Ba$_2$SnAl (Cm) | r²SCAN | a-axis lattice constant 8.019 Å | unit-cell parameter b 4.629 Å | c 9.822 Å | calculated density 3.982 g/cm^3 | mean NN distance 3.108 Å | average distance from Al to its 3 nearest neighbors 2.776 Å
FeMn2Pd2Ni3 (P2/m) | PBEsol+DMFT (remark: not the ground state) | largest paramagnetic-state d-shell local moment at long times 3.809 μ_B | maximum instantaneous local moment of a d shell 3.916 μ_B
UAuSn (P63/mmc), (11-20) surface, 5.0 Å film | LDA | average DOS within approximately ±0.2 eV of the Fermi level 1.714 states/eV per atom | spin polarization near E$_F$ 65.23 % | maximum spin magnetic moment on a single atom 2.362 μ_B
(11$\bar{2}$0)-oriented KLiHgF$_6$ surface (P312), 8.1 Å thick film | r²SCAN+SOC | E$_{surf}$ 0.22 J/m2
YAgS$_2$ (C2/m) | PBEsol | formation energy per atom -1.38 eV atom⁻¹
MnAgAl2 (P4/mmm), (110) surface, 5.9 Å film | PBEsol+DMFT | computed bandgap 0.00 eV
(11$\bar{2}$0)-oriented Ti$_4$InGeC$_2$ surface (P$\bar{6}$m2), 6.2 Å thick film | HISS | computed bandgap 0.00 eV
(001)-oriented IrCo surface (I4$_1$/amd), 5.6 Å thick film | r²SCAN (remark: doubtful: it includes the strain energy of another functional's geometry) | E$_{surf}$ 2.76 J/m2